First-principles data

[r²SCAN] FeSnRuO6 (P42nm, #102), (110)-oriented surface, O (out of 3 O) termination above 2 O (out of 3 O) and Fe2Sn2Ru2O6: work function = 6.41 eV
[r²SCAN] Mn3Co4Ge (I4/mmm, #139), (101)-oriented surface, half a layer of Co termination above Ge: work function = 4.49 eV
[r²SCAN] Rh3Se8 (R-3, #148), (11-20)-oriented surface, Se termination above Se and Rh2Se2: work function = 5.09 eV
[r²SCAN] LaCuGa3 (I4mm, #107), (101)-oriented surface, half a layer of La termination above Ga and Cu: work function = 3.06 eV
[r²SCAN] Ti2GeSi3 (Pmmn, #59), (001)-oriented surface, Ge termination above Ti: work function = 4.16 eV
[r²SCAN] Zr6FeAl2 (P-62m, #189), (0001)-oriented surface, Zr3Al2 termination above Zr3Fe: work function = 3.55 eV
[r2SCAN+rVV10] BaAgAuBi2 (P21/m), (001) surface, ending in Ag over 2 Bi: work function = 3.95 eV
[r²SCAN] Ag2NiCr3Se8 (R-3m, #166), (01-12)-oriented surface, 2 Se termination above 2 Cr: work function = 5.60 eV
[r²SCAN] Sc6FeTe2 (P-62m, #189), (11-20)-oriented surface, Sc termination above 2 Sc: work function = 3.14 eV
[r²SCAN] CrB-type ThCo, (110)-oriented surface, Th termination above Co: work function = 2.60 eV
[r²SCAN] CaLa3Au2 (Pmc21), (001) surface, ending in Ca over La: work function = 2.69 eV
[r²SCAN] MgPtNbO6 (P42nm), (001) surface, ending in half a plane of MgO2 over NbO2: work function = 5.80 eV
[r²SCAN] TaRuAs (F-43m, #216), (100)-oriented surface, half a layer of Ru termination above TaAs: work function = 3.71 eV
[r²SCAN] Mg2Ir5AlB2 (P4/mbm, #127), (210)-oriented surface, Mg termination above 2 Ir (out of Ir3Al) and Mg: work function = 4.61 eV
[r²SCAN] TiMoC2 (R-3m, #166), (10-11)-oriented surface, Ti termination above C: work function = 3.05 eV
[r²SCAN] Cu3AsSeS3 (Cm), (110) surface, ending in Se over Cu: work function = 5.56 eV
[r²SCAN] Mg4IrPdSi2 (P-6m2, #187), (0001)-oriented surface, Mg termination above IrSi: work function = 2.41 eV
[r²SCAN] YZn5 (P6/mmm, #191), (0001)-oriented surface, 3 Zn termination above YZn2: work function = 4.79 eV
[r²SCAN] Mn3Ru3ZnP4 (P-6m2, #187), (0001)-oriented surface, Zn (out of Mn3ZnP) termination above Ru3P3: work function = 4.25 eV
[r2SCAN+rVV10] Yb2GeSe4 (P21/m, #11), (20-1)-oriented surface, Yb termination above 4 Se: work function = 4.31 eV
[r²SCAN] TiFe4Sn (F-43m), (111) surface, ending in half a plane of Sn over 3 Fe: work function = 4.74 eV
[r²SCAN] Y8SiAs4S3 (R-3m, #166), (01-12)-oriented surface, Y4As2S2 termination above Y4SiAs2S: work function = 2.88 eV
[r²SCAN] ZrMn6GaSn5 (P-6m2, #187), (10-10)-oriented surface, 2 Sn termination above 4 Mn: work function = 4.47 eV
[r2SCAN+rVV10] Y6Bi2SbTe3 (C2/m, #12), (001)-oriented surface, half a layer of Bi termination above Y: work function = 3.62 eV